DFT results

The (N_O–Ga_Zn) defect complex in ZnGaInO4 (space group P2/m) (Ga and Zn ordered in rows, charge +1, spin 1/2, on the O site with 2 Ga and 2 Zn at a mean 2.03 Å, about Cs symmetry, nucleus: Ga with 3 O at 1.86 to 1.91 Å and 1 N at 1.93 Å, part of the defect, 1.93 Å from the atom with the most spin) was studied in PBEsol on HSE06 geometries, where its ⁶⁹Ga quadrupole coupling constant equals 16.6 MHz and its spin density integrated over the atom's Voronoi cell equals -0.004 electrons. the reactant complex of the gas-phase reaction HfCpCl3 + SiH3OH → Hf(OSiH3)CpCl2 + HCl (singlet; second reactant: a molecular model of a lone silanol, in its smallest model; surface modeled: silica) was studied in ωB97X-D3(BJ), where its r(H–Cl) for the bond made in the reaction equals 2.35 Å and its Mayer bond index of the H-Cl bond that the reaction creates equals 0.06. the formation of the PH(CF3)⁺/H⁻ ion pair (cation rearranged) in electron collisions with free PH2(CF3) molecules was studied in CCSD(T)//ωB97X-D3(BJ) (remark: not checked against measurements), where its minimum energy thermochemically required for the reaction at 0 K equals 11.17 eV. Within r²SCAN-D4//ωB97X-D3(BJ), the reaction PH2F(g) + e⁻ → PH2(g) + F⁻(g) (remark: not checked against measurements) is found to have a minimum energy thermochemically required for the reaction at 0 K of 1.32 eV. a-InGaZnO (In:Ga:Zn = 4:1:1) with one O atom replaced by N (site: O, original bonds: In 2.12/2.15/2.17/2.20 Å, Fermi level: CBM, reference states: ½N2 and ½O2) was studied in DFT-HSE06 (remark: a learned potential made the glass; not checked against measurements, and a related check on crystals missed; a single hole may be bound too weakly; one site in one model), where its formation energy of the defect in the 0 charge state equals 5.11 eV. the reactant complex of the gas-phase reaction Al(CH3CH(CH3)O)(CH3)2 + Si(O)(OSiH3)3 → Al(CH3CH(CH2)O)(CH3)2 + Si(OH)(OSiH3)3 (doublet; second reactant: a molecular model of a non-bridging oxygen, which is an Si-O radical; surface modeled: silica) was studied in ωB97M-V//ωB97X-D3(BJ) (remark: not checked against measurements), where its ΔH(298 K) relative to separated reactants equals -278.9 kJ mol⁻¹. Pt5Ca (space group P6/mmm) was studied in DFT-PBEsol, where its a equals 5.3171 Å and its lattice constant c equals 4.3698 Å. When it is measured, a = 5.322, c = 4.368 Å (Cu5Ca type). Er_Zr in ordered Hf0.5Zr0.5O2 (space group P-1) (ordered alloy, chemical potentials referenced to the elemental phases) was studied in rev-vdW-DF2 with HSE06 band edges (remark: the guest's 4f shell is frozen; not checked against measurements), where its formation energy (E_F = E_g/2) equals 0.82 eV and its stable charge state q at midgap E_F equals -1 e. the bcc W(110) surface with randomly deposited O at a coverage of 4.4 atoms/nm² after annealing (averaged over 2 configurations, surface cell area 114 Å²) was studied in LAK + Boltzmann transport (remark: the same calculation in r2SCAN missed its lab check), where its fraction of drift momentum lost in surface scattering, 1 - p (0 if specular) equals 0.548, its ⟨Δρ·d⟩ per surface, average over current directions, thick film equals 8.95 μΩ cm nm, its resistivity increase due to surface scattering times film thickness, per surface, for thick films carrying current along [001] equals 11.68 μΩ cm nm and its resistivity increase due to surface scattering times film thickness, per surface, for thick films carrying current along [1-10] equals 6.21 μΩ cm nm. gaseous WOBr3⁻ (triplet, anion of: tribromooxotungsten) was studied in r²SCAN-D4//ωB97X-D3(BJ) (remark: the singlet is spin-contaminated, so the true gap is probably about twice this), where its singlet–triplet electronic energy gap (E_S − E_T) equals 0.17 eV. Within RPBE, TiSi2 (space group Fddd) (C54 structure, axes b < a < c, in tension along [001], other stresses relaxed) (remark: the same calculation in r2SCAN missed its lab check; in r2SCAN an instability sets in before the peak) is found to have an ideal tensile strength σ_ideal at the first Cauchy stress maximum of 28.0 GPa. the gas-phase dissociation Hf(vinyl)(OMe)3 → Hf(vinyl)(OMe)2 + OCH3 was studied in PBE0-D3(BJ)//ωB97X-D3(BJ) (remark: not checked against measurements), where its BDE at 0 K equals 5.06 eV.